Computed values

Compound & Space group & System & Functional & Remark & Result \\
\hline
Ag₃Ni₃Sn₂ & Pmm2 & neutral Sn-site vacancy (site 2 of 2), 32-atom cell, from the pure elements & r2SCAN & - & ΔEf 1.54 eV \\
Cd2Sn2PAs3 & C2 & - & WC & - & formation enthalpy -0.08 eV atom⁻¹ \\
brownmillerite-type dicalcium aluminate & - & substitutional Be on the Al site (4-fold site), 1 in 8 & HSE06 & doubtful: it includes the strain energy of another functional's geometry & ΔE_sub 4.27 eV \\
CdInPSe & - & slab model of the (11-20) surface, about 8 Å thick (on the ordered crystal's own axes), with As for the outermost P & PBEsol & - & E_vac − E_VBM 5.35 eV \\